DFT results

ordered Sn0.5Ge0.5O, 2D sheet / GGA-PBE / electron affinity χ: 2.48 eV
Bi2GaAu in P4/mmm / MACE-MPA-0 (machine-learned potential) / volume per atom: 25.2 Å^3/atom
VTaSe4 in P-6m2, -1% biaxial strain in the (0001) plane / PBE+D3(BJ) / N(E) within ~0.2 eV of EF: 0.583 states/eV per atom / spin polarization near EF: -14.74 % / maximum spin magnetic moment on a single atom: 0.905 μ_B / strain energy: 2.659 meV/atom / direction-averaged in-plane stress σip (positive for tension): -2.001 GPa
GeSb2S4 in I-4m2 / GGA-PBEsol / E_f: -0.21 eV/atom
Co2MnGe in Fm-3m / PET-OMat-S (machine-learned potential) / volume per atom: 11.8 Å^3/atom
Ta2NbN3 in P-6 / PET-OMat-S (machine-learned potential) / C44: 187.7 GPa
Sn2SiTe4Se2, 2D sheet / GGA-PBEsol / E_f: -0.10 eV/atom
ordered Ge0.1Si0.9 in I-4, on the lattice of SnSi9 / r²SCAN / theoretical band-gap energy: 0.83 eV
SnSi2O6 in C2 / HSEsol / theoretical minimum direct band gap: 5.214 eV
carbon, 2D sheet, +2% uniaxial strain in its plane, at right angles to a shortest lattice vector, other dimensions held / GGA-PBEsol / out-of-plane distance between the outermost atoms: 0.000 Å
AlGaScN3 in I4mm / GGA-PBE (remark: doubtful) / CBM effective mass: 0.27 m0
V2TiWO8 in P2/m, +1.5% uniaxial strain along [001] / GGA-PBE / volume per atom: 10.7 Å^3/atom